Mg<sub>2</sub>ZnS<sub>2</sub>Se (Cmc2<sub>1</sub>, No. 36); GGA-PBEsol; electron effective mass m* 0.20 m_0
A15 V3As (Pm-3n); BEEF-vdW (remark: without LO-TO splitting); highest Γ-point phonon frequency 304 cm⁻¹
CsBiS<sub>2</sub> (R3m, No. 160); optB88-vdW (remark: without LO-TO splitting); highest Γ-point phonon frequency 247 cm⁻¹
TaW<sub>2</sub>Mo (Immm, No. 71), external pressure of 8 GPa; PET-OMAD-S (machine-learned potential); frequency of the lowest Γ-point optical mode (negative values denote imaginary frequencies) 148.8 cm⁻¹